With r²SCAN, we obtain for Al4Ga2O7 (space group #147) a density of 4.27 g/cm³, an energy above competing phases of 200 meV/atom and a cohesive energy of 5.68 eV/atom.
With r²SCAN, we obtain for TaZn2Y2N5 (space group #12) a formation energy of -1.08 eV/atom.
With r²SCAN+rVV10, we obtain for Sn2ZrSe6 (space group #12) a formation energy of -0.78 eV/atom.
With r²SCAN, we obtain for Pt2Mn (space group #141) a shear modulus of 89 GPa and a Young's modulus of 234 GPa.
With r²SCAN, we obtain for Hg4NaSbTe3 (space group #215) a density of 7.38 g/cm³, an energy above competing phases of 34 meV/atom, a cohesive energy of 1.63 eV/atom and a states at Fermi level of 0.01 per eV per atom.
With r²SCAN+rVV10, we obtain for ClO3Sc4Ge4F27 (space group #1) a net magnetic moment of 0.00 μB/atom.
Calculations on Al3PdFe2 (space group #47) (double counting: fixed, bands: pbesol, kelvin: 600) with PBEsol+DMFT at 600 K with a fixed double counting yield a magnetic ions' share of the states at the poorer edge of the gap by DMFT, taken as 0 if there is no gap or a wide band sets it of 0.00 %.
With r²SCAN, we obtain for the (101) surface of CsAuHg (space group Pnma) a surface energy of 0.19 J/m2.
With PBEsol+DMFT at 600 K with a fixed double counting, paramagnetic, we obtain for Ni3Ca6LiO12 (space group #155) (double counting: fixed, kelvin: 600) a paramagnet's gap by DMFT of 0.3 eV, a paramagnet's largest lasting local moment along one axis by DMFT of 1.98 μB and a largest instantaneous local moment along one axis by DMFT of 2.07 μB.
Calculations on Mo3LaSr3O12 (space group #2) with HSE yield a net magnetic moment of 0.00 μB/atom.
Calculations on HfZrMn4 (space group R3m) (double counting: fixed, bands: r2scan, kelvin: 600) with r²SCAN+DMFT at 600 K with a fixed double counting, paramagnetic yield a paramagnet's gap by DMFT of 0.0 eV and a largest instantaneous local moment along one axis by DMFT of 2.39 μB.
Calculations on Ga2Zn2O5 (space group #12) with r²SCAN yield a volume of 10.2 Å³/atom.
Calculations on ordered MgSn0.5Ge0.5P2 (space group #82) with HSEsol yield a formation energy of -0.36 eV/atom.
Calculations on AgPd4Mn (001) (space group #123) with GGA-PBEsol yield a surface energy of 1.46 J/m2.
Calculations on Ti2NiLa4N7 (space group #71) with r²SCAN yield a density of 6.53 g/cm³, an energy above competing phases of 36 meV/atom, a cohesive energy of 6.02 eV/atom and a states at Fermi level of 0.17 per eV per atom.
Calculations on Mg2AgF6 (space group #12) with r²SCAN yield a bulk modulus of 84 GPa.